Computed values

AM05+U predicts that Au incorporated on the Si sublattice (AuSi) in spinel magnesium orthosilicate (sublattice concentration 1/8) has a total magnetization of the cell of 3 μ_B and a highest spin moment of any atom of 1.064 μ_B.
DFT (PBEsol) predicts that Pd incorporated on the In sublattice (PdIn) in wurtzite indium arsenide (doped with 5.56% palladium) (remark: doubtful) has a total magnetization of the cell of 0.188 μ_B and a highest spin moment of any atom of 0.036 μ_B.